DFT results

## trigonal HgS$_{6}$Te$_{2}$Zn$_{7}$ (#156), under biaxial strain of +2% in the (0001) plane
DFT (PBEsol) results
softest optical mode frequency at q = 0 (negative if unstable): 21.80 1/cm
Tr(κ$_{L}$)/3 at 300 K: 3.551 W/m-K
phonon thermal conductivity perpendicular to the c-axis at 300 K: 4.266 W/m-K
mean κ$_{lat}$ of the monoisotopic crystal at T = 300 K: 3.633 W/m-K

## WCu4 (C2/m)
r2SCAN meta-GGA results
remark: doubtful: the cells may differ in a second way, such as a distortion that only some of them made, so their differences needn't come from the stated change
a-axis lattice constant: 4.459 angstrom
b-axis lattice constant: 2.713 angstrom

## monoclinic ordered BaSe$_{0.5}$S$_{2.5}$ (#5)
r2SCAN meta-GGA results
calculated band gap: 1.15 eV

## rhombohedral Cd$_{3}$S$_{3}$TeZn (#160)
DFT (PBEsol) results
remark: doubtful
mean electronic dielectric constant ε$_{∞}$: 7.303
direction-averaged n(0): 2.702

## rhombohedral Ga$_{2}$Mg$_{3}$O$_{6}$ (#160)
DFT (PBEsol) results
formation energy per atom: -2.30 eV/atom

## CaCd2O3 (P-3m1)
LAK results
atomic volume: 13.8 Å3/atom

## cubic F$_{6}$ScV (#225)
PET-OMat-S (machine-learned potential) results
Debye temperature from elastic constants: 523.2 K

## trigonal CsKNaSb (#164), -4.5% [11$\bar{2}$0] uniaxial strain, lateral dimensions fixed
HSE06 hybrid DFT results
average nearest-neighbor distance: 3.440 angstrom
shortest Cs–neighbor distance in the first coordination shell: 3.813 angstrom
first-shell Cs bond distance (max.): 4.428 angstrom